crystal & space group & method & result \\
\hline
Br2 Fr1 I1 & R-3m & HSE06 & calculated direct band gap 3.14 eV; calculated band gap with SOC 2.64 eV; calculated SOC-corrected minimum direct gap 2.93 eV \\
Br2 Cu2 O6 Pb1 Se2 & Cmcm & HSE06 & calculated direct band gap 2.97 eV; calculated band gap with SOC 2.71 eV \\
Ge4 S3 Se1 & P-1 & GW (G₀W₀@r²SCAN) & calculated direct band gap 1.81 eV; quasi-particle pole strength at the valence band top 0.76; QP renormalization factor Z_CBM 0.78; calculated band gap with SOC 1.81 eV; calculated SOC-corrected minimum direct gap 1.81 eV \\
Ca1 O4 P1 Tl1 & P2₁/m & HSE06 & calculated direct band gap 5.45 eV; calculated band gap with SOC 5.21 eV; calculated SOC-corrected minimum direct gap 5.24 eV \\